- aqueous cleavage of the Hf-O bond of Hf(OH)3-OTi(OH)3 (a cluster model of doped or mixed HfO2) by OH⁻, 3 further explicit waters, etchant at 1 mol/L, hydrolysis: ωB97M-V/C-PCM//B3LYP-D4 (remark: this method missed its lab check; the metal has fewer neighbors than in many solids, so may react far more easily than its film; the metal may hold too few waters; ωB97M-V's barriers on metals are below measured ones; forms with a further bridge, which can be much lower, were left out) Gibbs energy of activation at 25 °C taken as the largest increase from the reactants or any preceding minimum 84.1 kJ/mol, log10 of the per-bond transition state theory rate in s⁻¹ at 25 °C in 1 M etchant -1.9